formula  space group  case  theory  remark  result
amorphous-phase InGaZnO4  -  O atom (neighbours Ga at 1.91 Å (which has 3 O), Zn at 2.02 Å (4 O), Zn at 2.07 Å (4 O), Zn at 2.08 Å (4 O); 2.74 Å from the defect) at an O vacancy (charge 0; the missing O was bonded to 2 Ga and 1 Zn; nearest metals Ga at 1.4 Å, Ga at 1.5 Å, Zn at 2.8 Å, In at 2.9 Å and In at 3.4 Å)  LAK with a full core hole on r2SCAN geometries  such values missed their lab check; a learned potential made the glass; includes a lasting rearrangement of the glass  shift in the O K-edge absorption threshold with respect to the same atom without the defect -0.21 eV; ΔE_centroid (O K-edge XAS, relative to the same atom without the defect) -0.04 eV
NO surface species on a CoSi2(111) slab with silicon termination  -  -  RPBE//rev-vdW-DF2  the same calculation in rev-vdW-DF2 missed its lab check  chemisorption or physisorption energy (negative if bound) -1.03 eV; formation energy taking NH3(g), H2O(g) and H2(g) as reference states 3.06 eV
the gas-phase dissociative ionization e⁻ + FeCp → Fe + Cp⁺ + 2 e⁻  -  -  PBE0-D3(BJ)//ωB97X-D3(BJ)  not checked against measurements; a ground state's spin is unsure  minimum energy thermochemically required for the reaction at 0 K 10.92 eV
low-cristobalite SiO2(101) carrying 4.9 single silanol (≡Si–OH) sites per nm²  -  etch step (*O)3SiF + HF(g) + MeOH(g) → (*O)2SiF2 + *OH + CH3OH(g) (HF breaking the Si-O back bond, with MeOH as the proton's relay), 1.63 nm² surface cell  RPBE//r2SCAN+rVV10  r2SCAN+rVV10 missed its lab check on barriers; a better way to the gas may need less  maximum energy increase from any state to any later state along the reaction path, counting desorption 2.06 eV
C54 Si2Ti  -  interstitial carbon diffusion, path: the lowest for long-range travel along one line  r2SCAN meta-GGA  a rival form or path lies close; not checked against measurements  migration volume (positive if pressure raises the barrier) 6.5 Å3; rate of change of the diffusion barrier with equibiaxial tensile strain in the (001) plane -269 meV/%; strain coefficient of the migration energy under uniaxial tension along [100] -80 meV/%
SiClF surface species on a Mo3Si(110) slab with silicon termination  -  -  RPBE//rev-vdW-DF2  the same calculation in rev-vdW-DF2 missed its lab check  ΔE_form (ref. HF(g), SiH4(g), HCl(g), H2(g)) -2.05 eV
aminated (001) surface of monoclinic HfO2, bearing bridging NH2 and OH at 3.8 and 3.8 nm⁻², respectively, after adsorbing 3.8 HCl per nm²  -  removal of one surface atom as H2O(g), 1.05 nm² surface cell  RPBE//r2SCAN+rVV10  not checked against measurements; a rebuilt layer, which a real surface needn't reach; an upper bound; the starting surface has a lower form  removal energy of the most easily removed site found, with surface species providing any ligands 1.43 eV
(2×1)-O/Mo(110) with 1/2 ML of O at 3-fold sites  -  reaction Ru(dmbd)(CO)3 → C9H9O3Ru* + H* (by C-H scission, on the surface's metal atoms; Ru(dmbd)(CO)3 = tricarbonyl(2,3-dimethylbutadiene)ruthenium), 1.12 nm² supercell  RPBE//r2SCAN+rVV10  not checked against measurements  adsorbed-product state energy with respect to the isolated reactants 2.21 eV
H-passivated Si(100)-2×1 surface with H–Si–Si–H dimers  -  ordered monolayer of the alkyne C14H26 (Si-H* + R-C≡CH → Si-CH=CHR*, R = dodecyl), grafting density 3.38 molecules/nm², 2 per simulation cell  rev-vdW-DF2  not checked against measurements  grafting energy per molecule from the vapour onto the ungrafted surface (favourable when negative) -2.96 eV; energy change per unit area on reaction of the gas with the uncoated surface (negative if energy is released) -10.0 eV/nm²
ZrO2:Ce (12.5 cat%) in the monoclinic P21/c phase  -  zero external stress, random alloy modelled by one Zr28Ce4O64 SQS  r2SCAN meta-GGA  not checked against measurements  ⟨ε_∞⟩ 5.06
wurtzite Al0.75Sc0.25N doped with 8.33% La on the cation sites  -  zero external stress, random alloy modelled by one Al32Sc12La4N48 SQS  r2SCAN+rVV10  -  piezoelectrically stiffened longitudinal sound velocity along the c axis 8.48 km s⁻¹
the reaction cyclo[CH(SiI3)CHCHCHCH]* → (Cp)* + SiI3* on Si-terminated NiSi2(111)  -  -  optB88-vdW//rev-vdW-DF2  the same calculation in rev-vdW-DF2 missed its lab check; a lower path, on which other bonds change too, may exist  activation energy from the adsorbed reactant 1.37 eV; transition-state energy relative to the gas-phase reactant -0.43 eV
the gas-phase reaction Mo(OMe)6 → MoH(OMe)5 + HCHO  -  -  r2SCAN-D4//PBE0-D3(BJ)  not checked against measurements  heat of reaction at 298 K (ΔH, negative if exothermic) 190.4 kJ mol⁻¹
β-N4Si3  -  Mg_Si defect, spin state with total moment 2 μB for defect charge 0 and 1 μB for defect charge -1  HISS  from an extrapolated curve; such values missed their lab check  reorganization energy in charge state 0, from the optimized geometry of charge state -1 0.88 eV; dimensionless Huang–Rhys coupling constant S for the defect relaxing in charge state 0 from its charge -1 geometry 12
Na on Ta's site in amorphous Ta50C25N25  -  mean over sites  PBEsol on r2SCAN geometries  not checked against measurements; a learned potential made the glass; only 1 site gave a value; sites were chosen for an easy hop of the host's atom  E_bind to an adjacent Ta vacancy (> 0 for attraction) -0.17 eV; activation barrier for a jump into an adjacent vacant Ta site 0.46 eV; E_a(vacancy hop) − E_a(Ta self-hop), from barrier difference minus vacancy binding -1.15 eV
alpha-AlF3(11-20)  -  reaction Al(acac)2* + F* + Sn(acac)2(g) → Al(acac)3* + SnF(acac)(g) at a top Al atom (originally bonded to 5 F), 1.39 nm² surface cell  rev-vdW-DF2//r2SCAN+rVV10  not checked against measurements; a state may be metastable  reaction energy ΔE for taking up the ligand 0.25 eV
gaseous SnCl2(SMe2)⁻  -  doublet, in loosely held pieces, anion of: dichloro(dimethyl sulfide)tin  ωB97X-D3(BJ)  -  Hirshfeld charge q(Sn) -0.10 e; Hirshfeld charge on each Cl atom -0.38 e; Sn Hirshfeld spin population 0.87; Hirshfeld ρ_s per Cl atom 0.05
gas-phase reaction Sr(OMe)2 → Sr(OMe) + OMe  -  -  PBE0-D3(BJ)  not checked against measurements  reaction enthalpy for bond cleavage at 298 K 353.5 kJ mol⁻¹; ΔrS(298 K, 1 bar) 124 J/(mol K)
TiCl4 adsorbed on Pt(111), with a quarter layer of O in fcc hollows (2×2)  -  coverage 0.94 per nm², intact  rev-vdW-DF2  not checked against measurements; a bond of the surface opens  E_slab+ads − E_slab − E_ads,free -1.81 eV
wurtzite GaN  P63mc  Ga on N's site, net spin 3 μB at charge +1 and 2 μB at charge 0  HSE06 hybrid DFT  from an extrapolated curve; such barriers missed their lab check, and real ones can be far lower  classical electron capture barrier at charge +1 from the configuration coordinate diagram 0.09 eV
S segregated at the Σ5 (210)[001] symmetric tilt grain boundary in fcc Ir  -  most stable site, solute coverage of 1 atom per 0.83 nm²  r2SCAN meta-GGA  -  distance from the S solute to the nearest Ir atom 2.21 Å; Bader charge on the S solute atom -0.23 e; V_Vor(S solute) 15.5 Å3
Ti-doped orthorhombic Pbcn HfO2 with 6.25% of cation sites doped  -  on a (001) polar-phase template at -2% epitaxial strain, in its own energetically favored orientation, one Hf30Ti2O64 quasirandom configuration  HSE06 on r2SCAN+rVV10 geometries  not checked against measurements  calculated band-gap energy (counting any defect levels) 5.33 eV
the reaction CCO* → C2* + O* on Ni(111)  -  -  optB88-vdW//rev-vdW-DF2  not checked against measurements  energy change of the surface reaction, each species adsorbed on its own 0.60 eV
disordered RuO2 layer on Ru(0001), with 3.8 OH per nm² (a model of ruthenium's native oxide)  -  MoCl5 adsorbed on a full inhibitor layer of bis(dimethylamino)dimethylsilane (bound by SiMe2(NMe2)2 + H* → SiC4H12N* + C2H7N; 1.9 per nm²), less one molecule per cell,, 1.57 nm² supercell  transition-state theory on r2SCAN+rVV10  not checked against measurements; its electronic state is in doubt; one patch of a glass that a learned potential made; with estimated vibrations  activation energy of non-dissociative desorption at 400 °C (Arrhenius) 3.21 eV; log10 of the prefactor of molecular desorption in s⁻¹ at 400 °C 19.0; lg(k_des/s⁻¹), molecular desorption, T = 250 °C -11.9; lg(k_des/s⁻¹), molecular desorption, T = 400 °C -5.0; lg(k_des/s⁻¹), molecular desorption, T = 550 °C -0.6
GaCl2 → GaCl + Cl (gas phase)  -  -  r2SCAN-D4//ωB97X-D3(BJ)  not checked against measurements  energy required to break the bond at T = 0 K 2.24 eV
atomic Si surface species on the Al-terminated (110) face of Al3Ta  -  -  rev-vdW-DF2  this method missed its lab check  E_form using SiH4 gas and H2 gas as references 0.38 eV
the gas-phase dissociation SnMe3(O2CH) → SnMe3 + O2CH  -  -  r2SCAN-D4//ωB97X-D3(BJ)  not checked against measurements  energy required to break the bond at T = 0 K 3.93 eV
Ru substituting for Ta in amorphous Ta40W35Si25  -  average over sites  RPBE on r2SCAN geometries  not checked against measurements; a learned potential made the glass; only 2 sites gave a value  E_sub with μ_Ru and μ_Ta set to the bulk elements -0.02 eV
a shorted capacitor of wurtzite AlN (0001) between RuO2-ended SrRuO3(001) electrodes  -  8 cation planes thick, cubic perovskite SrRuO3 strained to fit the film, single domain  RPBE on r2SCAN+rVV10 geometries  not checked against measurements; an electrode reconstructed; an interface reacted; sensitive to spin  E_⊥ in the film (normal to the film plane, negative if opposing P) -4.6 MV/cm
SiF/Rh(111)  -  surface cell area 1.01 nm²  r2SCAN+rVV10//rev-vdW-DF2  the surface itself rearranges; at best metastable in rev-vdW-DF2; the slab's lower magnetic state isn't used  average formation energy per adsorbate at a coverage of 15.9 nm⁻², relative to gas-phase HF, SiH4 and H2 -2.04 eV
cubic RuSi  Pm-3m, #221  O at a vacancy trap on the Ru sublattice, oxygen with 2 Si and 1 Ru in its coordination shell  r2SCAN meta-GGA  rough, from a coarse k-mesh  Ω_rel 0.9 Å3
(La, F)-codoped HfO2 in the antipolar Pbca structure (12.5% cation and 6.25% anion substitution, respectively)  -  zero external stress, random alloy modelled by one Hf28La4O60F4 SQS  DFT-LDA  not checked against measurements  calculated band-gap energy (counting any defect levels) 4.12 eV